DFT results

InGaZnO4 in a low-density amorphous state at 5.53 g/cm³, O atom (neighbours Zn at 1.96 Å (which has 4 O), Zn at 2.09 Å (4 O), In at 2.11 Å (5 O), In at 2.30 Å (5 O)), pristine, quenched model 7
functional: r2SCAN ΔSCF
remark: not checked against measurements; a learned potential made the glass
ΔEB(O 1s) with respect to the pristine-film O average: 0.31 eV

alpha-quartz silicon(IV) oxide (space group P3_221), Li_i–C_Si, charge -1, atom: O with 1 C at 1.36 Å and 1 Si at 1.64 Å, 1.4 Å from the defect
functional: HSE06 ΔSCF on r2SCAN geometries
remark: such values missed their lab check
EB(O 1s) − EB(O 1s, perfect crystal): -0.67 eV

amorphous oxide with a metal composition of In:Ga:Zn = 3:1:1, O atom (of a hydroxyl; neighbours Zn at 1.99 Å (which has 4 O), In at 2.13 Å (5 O), Zn at 2.41 Å (5 O); H at 1.000 Å; 1.0 Å from the defect) at interstitial H (charge +1; as a hydroxyl; nearest metals Zn at 2.4 Å, Zn at 2.4 Å, In at 2.6 Å, Zn at 2.8 Å and Zn at 2.9 Å)
functional: LAK ΔSCF on r2SCAN geometries
remark: a learned potential made the glass; without the cell's charged background, about 0.2 eV higher per unit of positive charge
ΔEB(O 1s) with respect to the pristine-film O average: 1.44 eV